DFT results

HF/H₃O⁺-mediated cleavage of the Ge–N bond in aqueous solution (oxidised germanium nitride surface modelled as a GeF₃-NHGe(OH)₃ cluster), with 3 extra waters treated explicitly, 1 mol L⁻¹ preassembled etchant, via an associative path other than the lowest path identified by LC-ωPBE-D3(BJ)/SMD//B3LYP-D4 (remark: this method missed its lab check; rough, as a constrained structure stands in for a saddle) => ΔG‡(25 °C, largest rise from reactants or any earlier minimum) 48.1 kJ/mol
a-Al₂O₃/a-InGaZnO₄ stack, O atom (bonded to 1 Ga at 1.83 Å, 1 Al at 1.84 Å and 1 Cu at 1.91 Å; bonded to the added Cu; 0.7 Å into the amorphous InGaZnO4 from the interface) at Cu on Ga's site with added H (charge 0; spin moment 1 μB; 1.5 Å into the amorphous InGaZnO4 from the interface) in a stack by HSE06 ΔSCF (remark: atoms' shifts narrowly missed their lab check; one small model of the interface; the mean of any spin-split line; includes a wider rearrangement of the stack) => E_B − ⟨E_B⟩ for O 1s (average taken inside the amorphous InGaZnO₄ without the defect) 0.19 eV